Task: estimate the DFT-r2SCAN result for tetragonal Ga$_4$Nb$_2$Y [I4/mmm].
Answer: d$_{NN}$(Ga–Ga) 2.62 Å, d$_{NN}$(Nb–Nb) 2.78 Å and shortest Y–Ga distance 2.90 Å

Q: What does r²SCAN+rVV10 give for trigonal ZnPbCaCl$_6$ [P$\bar{3}$1c]?
A: The shortest Zn–Cl distance is 2.46 Å, the shortest Ca–Cl distance is 2.71 Å and the shortest Pb–Cl distance is 2.89 Å.

Q: What does DFT-r2SCAN give for trigonal TaRuBaO$_6$ [P312]?
A: The shortest Ru–O distance is 1.96 Å, the shortest Ta–O distance is 1.99 Å and the shortest Ba–O distance is 2.70 Å.

Q: What does r²SCAN+rVV10 give for AcMgGeBr [R-3m]?
A: The shortest Mg–Ge distance is 2.76 Å, the shortest Ac–Ge distance is 3.13 Å and the shortest Ac–Br distance is 3.21 Å.

Q: What does DFT-r2SCAN give for Sc4HfCu5 [P4/mmm]?
A: The shortest Hf–Cu distance is 2.77 Å and the shortest Sc–Cu distance is 2.79 Å.

Task: estimate the DFT-r2SCAN result for rhombohedral RuZn$_3$Rb$_2$F$_{12}$ [R$\bar{3}$m].
Answer: shortest Ru–F distance 1.92 Å, shortest Zn–F distance 1.97 Å and shortest Rb–F distance 2.92 Å

Q: What does DFT-r2SCAN give for tetragonal AlAu$_2$Cu$_4$ [I4/mmm]?
A: The shortest Au–Al distance is 2.59 Å and the d$_{NN}$(Cu–Cu) is 2.59 Å.

Task: estimate the DFT-r2SCAN result for Hf4AlP [P4/mcc].
Answer: d$_{NN}$(Al–Al) 2.63 Å, d$_{NN}$(P–P) 2.63 Å and shortest Hf–P distance 2.75 Å

Task: estimate the DFT-r2SCAN result for Te2SO4F6 [P212121].
Answer: shortest S–O distance 1.47 Å and shortest Te–F distance 1.85 Å

Task: estimate the DFT-r2SCAN result for rhombohedral HfCuNS [R$\bar{3}$m].
Answer: shortest Hf–N distance 2.14 Å and shortest Cu–S distance 2.33 Å

Q: What does DFT-r2SCAN give for monoclinic Cr$_3$Se$_2$S$_2$ [C2/m]?
A: The shortest Cr–S distance is 2.47 Å and the shortest Cr–Se distance is 2.48 Å.

Q: What does r²SCAN+rVV10 give for trigonal W$_2$RbCs$_3$S$_8$ [P$\bar{3}$m1]?
A: The shortest W–S distance is 2.16 Å, the shortest Rb–S distance is 3.13 Å and the shortest Cs–S distance is 3.46 Å.

Task: estimate the DFT-r2SCAN result for tetragonal Zn$_7$CuCa$_2$ [P$\bar{4}$m2].
Answer: shortest Cu–Zn distance 2.49 Å, d$_{NN}$(Zn–Zn) 2.49 Å and shortest Ca–Zn distance 3.14 Å

Task: estimate the DFT-r2SCAN result for monoclinic FeMnV$_3$ [C2/m].
Answer: shortest V–Mn distance 2.47 Å and shortest V–Fe distance 2.48 Å

Task: estimate the DFT-r2SCAN result for rhombohedral UB$_2$C [R$\bar{3}$m].
Answer: shortest B–C distance 1.50 Å and shortest U–C distance 2.46 Å

Q: What does DFT-r2SCAN give for Ac3Mg2TcO9 [P-3m1]?
A: The shortest Tc–O distance is 1.95 Å, the shortest Mg–O distance is 2.00 Å and the shortest Ac–O distance is 2.64 Å.